Calculated properties

r2SCAN gives the 193Ir Mössbauer parameters of RuIr3O8 (space group Immm, #71) a mean isomer shift against Ir metal of -0.85 mm/s.
r2SCAN gives the 193Ir Mössbauer parameters of La2Ir4Ga3Sn (space group P-4m2, #115) a mean isomer shift against Ir metal of 0.40 mm/s.
r2SCAN predicts that the 193Ir Mössbauer parameters of CaCu5-type ThIr5 has a mean isomer shift against Ir metal of 0.79 mm/s.
r2SCAN predicts that the 193Ir Mössbauer spectrum of NiIrGa (space group Cm) has a mean isomer shift against Ir metal of -0.56 mm/s.